Simulation summary

kröhnkite (Na2Cu(SO4)2·2H2O) was studied in DFT (r2SCAN), where its valence-band effective DOS at room temperature equals 5.4e+20 cm⁻³, its splitting between the top valence band and the next same-spin band equals 0.00 eV and its E_VBM − E_VBM(opposite spin) equals 0.24 eV.
ScInCrF6 in #5 was studied in r2SCAN+U, where its valence-band effective DOS at room temperature equals 1.5e+21 cm⁻³, its splitting between the top valence band and the next same-spin band equals 0.74 eV and its E_VBM − E_VBM(opposite spin) equals 1.51 eV.
Within r2SCAN+U, TiBO3 in C2/c is found to have a valence-band effective DOS at room temperature of 2.3e+20 cm⁻³, a splitting between the top valence band and the next same-spin band of 0.09 eV and an E_VBM − E_VBM(opposite spin) of 2.69 eV.
Within r2SCAN+U, Li4CoF6 in #63 is found to have a valence-band effective DOS at room temperature of 1.4e+21 cm⁻³, a splitting between the top valence band and the next same-spin band of 0.00 eV and an E_VBM − E_VBM(opposite spin) of 1.02 eV.
Within r2SCAN+U, VO2 in #15 is found to have a valence-band effective DOS at room temperature of 1.3e+20 cm⁻³, a splitting between the top valence band and the next same-spin band of 0.10 eV and an E_VBM − E_VBM(opposite spin) of 2.02 eV.
RbNiRhCl6 in P312 was studied in r2SCAN+U+rVV10, where its valence-band effective DOS at room temperature equals 1e+21 cm⁻³, its splitting between the top valence band and the next same-spin band equals 0.00 eV and its E_VBM − E_VBM(opposite spin) equals 0.00 eV.
Mn(SO4)2·2H2O in #2 was studied in r2SCAN+U+rVV10, where its valence-band effective DOS at room temperature equals 5.6e+20 cm⁻³, its splitting between the top valence band and the next same-spin band equals 0.00 eV and its E_VBM − E_VBM(opposite spin) equals 0.07 eV.
Within r2SCAN+U, Mn(PO4)F in #14 is found to have a valence-band effective DOS at room temperature of 5.2e+20 cm⁻³, a splitting between the top valence band and the next same-spin band of 0.00 eV and an E_VBM − E_VBM(opposite spin) of 0.09 eV.
Within r2SCAN+U, MnP4O12 in #60 is found to have a valence-band effective DOS at room temperature of 1.6e+21 cm⁻³, a splitting between the top valence band and the next same-spin band of 0.00 eV and an E_VBM − E_VBM(opposite spin) of 0.04 eV.
Pb2EuI6 in #166 was studied in r2SCAN+rVV10, where its valence-band effective DOS at room temperature equals 5.5e+20 cm⁻³, its splitting between the top valence band and the next same-spin band equals 0.00 eV and its E_VBM − E_VBM(opposite spin) equals 2.27 eV.
CaCmV2O6 in #7 was studied in r2SCAN+U, where its valence-band effective DOS at room temperature equals 3.2e+20 cm⁻³, its splitting between the top valence band and the next same-spin band equals 0.00 eV and its E_VBM − E_VBM(opposite spin) equals 1.45 eV.
Within r2SCAN+U, Rb5Fe3O6 in #122 is found to have a valence-band effective DOS at room temperature of 6.1e+20 cm⁻³, a splitting between the top valence band and the next same-spin band of 0.00 eV and an E_VBM − E_VBM(opposite spin) of 0.03 eV.